{"compound": "RbOH (rubidium hydroxide)", "space_group": "No. 36", "method": "r2SCAN", "root mean square displacement (RMSD) of H along the crystallographic a axis at 298 K [Å]": 0.179, "u_rms(H) along b at 298 K [Å]": 0.189, "298 K rms displacement ⟨u_c²⟩^(1/2) of hydrogen atoms [Å]": 0.177}
{"compound": "CuMnIn2Te4", "space_group": "I-42m", "method": "r2SCAN+rVV10", "298 K rms displacement ⟨u_c²⟩^(1/2) of tellurium atoms [Å]": 0.166, "rms thermal displacement of Te atoms normal to the c axis at 298 K [Å]": 0.152}
{"compound": "NaYSiO4", "space_group": "Pnma", "method": "r2SCAN", "root mean square displacement (RMSD) of Si along the crystallographic a axis at 298 K [Å]": 0.065, "u_rms(Si) along b at 298 K [Å]": 0.070, "298 K rms displacement ⟨u_c²⟩^(1/2) of silicon atoms [Å]": 0.066, "root mean square displacement (RMSD) of O along the crystallographic a axis at 298 K [Å]": 0.084, "u_rms(O) along b at 298 K [Å]": 0.088, "298 K rms displacement ⟨u_c²⟩^(1/2) of oxygen atoms [Å]": 0.083}
{"compound": "Ba6Re2ON6", "space_group": "R-3", "method": "r2SCAN", "298 K rms displacement ⟨u_c²⟩^(1/2) of nitrogen atoms [Å]": 0.143, "rms thermal displacement of N atoms normal to the c axis at 298 K [Å]": 0.107}
{"compound": "CaO₉P₂V₂", "space_group": "No. 62", "method": "r2SCAN+U", "root mean square displacement (RMSD) of P along the crystallographic a axis at 298 K [Å]": 0.067, "u_rms(P) along b at 298 K [Å]": 0.062, "298 K rms displacement ⟨u_c²⟩^(1/2) of phosphorus atoms [Å]": 0.082, "root mean square displacement (RMSD) of O along the crystallographic a axis at 298 K [Å]": 0.093, "u_rms(O) along b at 298 K [Å]": 0.089, "298 K rms displacement ⟨u_c²⟩^(1/2) of oxygen atoms [Å]": 0.108}
{"compound": "Ca₂O₈Sn₃", "space_group": "No. 12", "method": "r2SCAN", "root mean square displacement (RMSD) of Ca along the crystallographic a axis at 298 K [Å]": 0.075, "u_rms(Ca) along b at 298 K [Å]": 0.078, "298 K rms displacement ⟨u_c²⟩^(1/2) of calcium atoms [Å]": 0.083, "root mean square displacement (RMSD) of Sn along the crystallographic a axis at 298 K [Å]": 0.071, "u_rms(Sn) along b at 298 K [Å]": 0.061, "298 K rms displacement ⟨u_c²⟩^(1/2) of tin atoms [Å]": 0.061}
{"compound": "PrFeGe3", "space_group": "I4mm", "method": "r2SCAN", "298 K rms displacement ⟨u_c²⟩^(1/2) of praseodymium atoms [Å]": 0.084, "rms thermal displacement of Pr atoms normal to the c axis at 298 K [Å]": 0.085, "298 K rms displacement ⟨u_c²⟩^(1/2) of iron atoms [Å]": 0.073, "rms thermal displacement of Fe atoms normal to the c axis at 298 K [Å]": 0.070, "298 K rms displacement ⟨u_c²⟩^(1/2) of germanium atoms [Å]": 0.085, "rms thermal displacement of Ge atoms normal to the c axis at 298 K [Å]": 0.093}
{"compound": "Ca₅Ga₆O₁₄", "space_group": "No. 36", "method": "r2SCAN", "root mean square displacement (RMSD) of Ca along the crystallographic a axis at 298 K [Å]": 0.102, "u_rms(Ca) along b at 298 K [Å]": 0.093, "298 K rms displacement ⟨u_c²⟩^(1/2) of calcium atoms [Å]": 0.087, "root mean square displacement (RMSD) of Ga along the crystallographic a axis at 298 K [Å]": 0.077, "u_rms(Ga) along b at 298 K [Å]": 0.075, "298 K rms displacement ⟨u_c²⟩^(1/2) of gallium atoms [Å]": 0.072}